First-principles data

Compound, Case, Theory, Density of states N(E) averaged over approximately EF ± 0.2 eV [states/eV per atom]
(0001) hexagonal close-packed Zn surface, 7.4 Å thick layer, WC, 0.229